Calculated properties

r2SCAN meta-GGA predicts that Ti2W3C2N3 [P3m1] (remark: doubtful) has a highest spin moment of any atom of 0.533 Bohr magnetons.

r2SCAN+D3(BJ)+SOC gives orthorhombic YSc6N7 [#71] a ΔHf of -2.21 eV/atom.

DFT (PBEsol) gives TmNi4In [F-43m] a near-Fermi-level density of states (DOS, window half-width ≈ 0.4 eV) of 1.865 states/eV per atom, a spin polarization near the Fermi level of -59.42 % and a highest spin moment of any atom of 1.456 Bohr magnetons.

r2SCAN meta-GGA predicts that a neutral Ru-on-P antisite (next to 8 Ru and 1 Ti) in TiRu3P2 [Pmc21] (24-atom cell) has a mean radial shift ⟨Δr⟩ of the defect's first neighbours (negative if inward) of 0.019 Å and a maximum change in position of a host atom of 0.181 Å.

r2SCAN+D3(BJ)-ATM predicts that S replacing O (next to 2 Ir) in tetragonal Ca2Ir2O7 [#141] (1 out of 28) has a near-Fermi-level density of states (DOS, window half-width ≈ 0.4 eV) of 0.643 states/eV per atom.

OFR2 predicts that neutral O at an interstitial site in 1T-PtSe2 [#164] (supercell size: 27 atoms, chemical potential limit: Se-rich) (remark: doubtful: it includes the strain energy of another functional's geometry) has an E_f of -0.03 eV.

HSE06 hybrid DFT predicts that the (11-20) surface of ScTlGeCl6 [P312] (10.0 Å film) has a mean NN distance of 2.504 Å, a separation of the film's two opposite outermost atomic planes of 9.766 Å and a minimum nearest-neighbour distance of 2.310 Å.

HSE06 hybrid DFT predicts that S substituting for Se in Sn3SeTe2 [P-3m1] (1 in 4) (remark: doubtful: it includes the strain energy of another functional's geometry) has a ΔE_sub of 0.11 eV.

r2SCAN meta-GGA predicts that F replacing O (site 3 of 3) in hexagonal Ca3SiO5 [#186] (1 out of 20) has a ΔE_sub of 2.10 eV.

HSE06 hybrid DFT gives a (110) thin film of TiRu2Ge (thickness ~8 Å, Si replacing the outermost Ge atoms) a calculated E_gap of 0.00 eV.

HISS predicts that monoclinic CoCu3(0 1 0) [#12] (slab thickness = 6.1 Å) has a net spin moment of 0.49 Bohr magnetons per atom.

optB88-vdW predicts that a neutral Nb vacancy defect (14-fold site) in triclinic TiNb2As [#1] (32-site supercell) has a near-Fermi-level density of states (DOS, window half-width ≈ 0.4 eV) of 0.902 states/eV per atom.

PET-MAD-S 1.6 (machine-learned potential) predicts that rhombohedral CaPd4Ga2Al [#166] (remark: without LO-TO splitting) has a highest Γ-point phonon frequency of 374 cm^-1.

DFT (PBEsol) gives a (100) film of YTi2Ir2 (about 8 Å thick (on the ordered crystal's own axes), with Pt for the outermost Ir) a mean NN distance of 2.561 Å, a vertical distance between the top and bottom atoms of 6.402 Å and a nearest-neighbor distance between a substituted site and the rest of the film of 2.428 Å.

DD-r2SCANH gives Cd replacing Mg in tetragonal MgC2 [#136] (1 out of 16) a calculated largest energy gap near the Fermi level of 4.462 eV and a calculated highest occupied to lowest unoccupied eigenvalue gap of 4.462 eV.

GW (G0W0@PBE) gives ScInSi2O7 [C2] a calculated E_gap of 5.78 eV.